Calculated properties

- Pd at the Σ7 (21-30)[0001] symmetric tilt grain boundary in hcp Ru, one solute atom per 0.61 nm²: DFT-r2SCAN (remark: not checked against measurements; the host has moments that may be an artifact) energy change on moving the solute from a substitutional site in bulk Ru to its most stable site on either fracture surface -1.48 eV
- gas-phase abstraction reaction of TaCl5 with GeH3 to give TaCl4 and GeH3Cl: ωB97X-D3(BJ) charge on Ta in the first product from Hirshfeld population analysis 0.54 e, Ge-Cl distance (new bond, second product) 2.15 Å, Mayer bond order of the new Ge-Cl bond in the second product 1.01, Hirshfeld charge on Ge in the second product 0.33 e
- perovskite-type KTaO3 in which sodium replaces 6 of the potassium atoms in 8 formula units, 1 SQS cell, unstressed, sp. gr. P42mc, a_pc ≤ b_pc ≤ c_pc: r2SCAN+rVV10 (remark: not checked against measurements) a 3.900 Å, b-axis lattice constant 3.914 Å, lattice parameter c 3.914 Å, V_f.u. 59.74 Å³
- gaseous BBr3(CO), name: tribromo(carbonyl)boron: binary-encounter-Bethe (BEB) theory on G0W0 levels//ωB97X-D3(BJ) (remark: this method missed its lab check) total electron ionization (EI) cross-section maximum 17.4 Å²
- thermal atomic layer deposition of MoSi2 from MoCl4 followed by SiH3Cl on the Mo/Si-terminated (110) surface of tetragonal MoSi2, doses: 10 Pa for 2 s then 100 Pa for 10 s, with 5 s purges: a mean-field microkinetic model on RPBE//rev-vdW-DF2 (worse than guessing on published processes) (remark: this model missed its lab check; some by-products' volatility is assumed; no growth of MoSi2; that may be false, as this functional puts deposition too far uphill) net Mo deposition per ALD cycle at 100 °C 0.00 atoms/nm², net Si deposition per ALD cycle at 100 °C 0.00 atoms/nm²
- amorphous Ga2O3 (a-Ga2O3), O atom (bonded to 3 Ga; 3.05 Å from the defect) at interstitial H (charge -1; as H on metal; nearest metals Ga at 1.5 Å, Ga at 2.6 Å, Ga at 3.4 Å, Ga at 3.4 Å and Ga at 3.5 Å): HSE06 on r2SCAN geometries (remark: such values missed their lab check; a learned potential made the glass; usually not the lowest form at this charge) ¹⁷O QCC (C_Q) -5.20 MHz
- reaction 1/8 [Al(N(CH3)2)3]2(g) + Cu(P(CH3)3)Cp(g) + 1/4 H2(g) → Cu(s) + 1/4 Al(N(CH3)2)2Cp(g) + 3/4 CpH(g) + P(CH3)3(g) + 1/4 CH3NCH2(g): r2SCAN+rVV10//rev-vdW-DF2 (remark: this method missed its lab check, putting depositions too far uphill) ΔE_rxn (electronic) 0.31 eV, reaction free energy at 200 °C with each gas at 1 bar -0.36 eV, reaction free energy at 300 °C with each gas at 1 bar -0.48 eV, reaction free energy at 400 °C with each gas at 1 bar -0.61 eV
- (101) surface of α-cristobalite SiO2 with 4.9 Q³ silanols/nm², band of the O-H stretch of OH bonded to Si (one mode per cell) at the reacting site before the step Ta-O-H* + HfCl4 → Ta-O-HfCl3* + HCl (earlier: TaCl5 binds at O-H and loses Cl as HCl, then H2O replaces the grafted group's Cl with OH, releasing HCl (four times)), 1.6 nm² supercell: r2SCAN+rVV10 average length of the bonds undergoing the stretching vibration 0.964 Å, Cartesian interatomic force constant along the bond 48.9 eV/Å²